{"compound": "C10F8", "space_group": "P21/c", "system": "at 1.5 GPa", "method": "HSE06+D3(BJ)", "theoretical band gap Eg [eV]": 4.02}
{"compound": "CoPt7", "space_group": "Fm-3m", "system": "spins alternating (111) planes", "method": "GGA-PBEsol", "theoretical band gap Eg [eV]": 0.00}
{"compound": "AuGa3As2Se2", "space_group": "P-4m2", "method": "rev-vdW-DF2", "lowest q = 0 optical phonon frequency ν_opt (minus sign if imaginary) [cm⁻¹]": -104.8}
{"compound": "ZrTaSn2S8", "space_group": "P2/m", "method": "r²SCAN+D3(BJ)", "mean atomic volume [Å³/atom]": 22.5}
{"compound": "Te2Se", "space_group": "R3m", "method": "M05-2X", "theoretical band gap Eg [eV]": 2.61}
{"compound": "YTaGa", "space_group": "P4/nmm", "method": "PET-MAD-S 1.6 (machine-learned potential)", "mean atomic volume [Å³/atom]": 22.3}
{"compound": "O", "space_group": "C2/m", "system": "at 6 GPa", "method": "HSE06+D3(BJ)", "theoretical lowest direct band-gap energy E_dir [eV]": 1.747}
{"compound": "NiPbF6", "space_group": "R-3", "method": "EV93", "maximum site-projected spin moment [Bohr magnetons]": 1.699}